{"formula": "sodium strontium lanthanum hydride (NaSrLaH6)", "sg": "P3, #143", "xc": "r2SCAN meta-GGA", "bulk modulus [GPa]": 37}
{"formula": "intermetallic Ti2Pd2In", "sg": "P4/mbm, #127", "xc": "r2SCAN meta-GGA", "bulk modulus [GPa]": 145}
{"formula": "CePtSn", "sg": "Pnma", "xc": "r2SCAN meta-GGA", "bulk modulus [GPa]": 100}
{"formula": "sodium tetrathiosilicate", "sg": "P-421c, #114", "xc": "r2SCAN+rVV10", "bulk modulus [GPa]": 29}